Computed values

Crystal; Space group; System; Method; Result
PbCd5S2Se4; Cm, No. 8; -; DFT-LDA; calculated minimum direct energy gap 1.176 eV
In12P6BiSb4As; Cm; -; GGA-PBEsol; "lattice parameter a 14.55 Å; length of lattice vector b 13.09 Å; c 7.556 Å; ρ_calc 5.471 g/cm³; average nearest-neighbour interatomic distance 2.613 Å; lattice parameter β (conventional cell) 99.99 °"
ordered In0.375Al0.625N; P3m1, No. 156; -; HSE06 hybrid DFT; calculated VBM–CBM gap 1.47 eV
AsInP2; Cm, No. 8; -; GGA-PBE; N(E) within ~0.4 eV of EF 0.108 states/eV per atom
HfSnO4; P-4m2; at 20 GPa; LDA (VWN); calculated VBM–CBM gap 2.07 eV
β-TaNO; -; -; SevenNet-0 (machine-learned potential); heat of formation -1.97 eV atom⁻¹
NbVO4; Pmn2_1, No. 31; +0.75% [010] uniaxial strain; GGA-PBE; net magnetic moment μ 0.33 μB/atom
RbZn2AsS; I-4m2; -; mBJ+SOC; calculated minimum direct energy gap 1.238 eV